## CuFeCoSnGe in Pmma, spins 90° spiral
GGA-PBEsol results
avg. NN distance r$_{NN}$: 2.465 Å

## Al$_{12}$WTa$_3$ in Immm, +3% biaxial strain in (001), no Poisson relaxation
r²SCAN results
avg. NN distance r$_{NN}$: 2.700 Å
shortest bond length from Al to its first coordination sphere: 2.680 Å
longest center-to-vertex distance in the Al coordination polyhedron: 2.929 Å

## Pt3ZrO in Pm-3m, on the lattice of Ti3ZrO
r²SCAN results
avg. NN distance r$_{NN}$: 2.298 Å
average Pt-site bond length (2 nearest neighbors): 2.122 Å

## TaLa$_3$S$_7$ in Cmcm, +3% biaxial strain in (001), no Poisson relaxation
HSE results
avg. NN distance r$_{NN}$: 2.621 Å
shortest bond length from S to its first coordination sphere: 2.423 Å
longest center-to-vertex distance in the S coordination polyhedron: 2.938 Å